Simulation summary

1. Sc2FeRh5B2 (No. 127): r²SCAN magnetization M 0.47 μB per atom [lab value: saturation moment per atom = 0.33 μB (ordered Ti3Co5B2 type, maximum measured value)]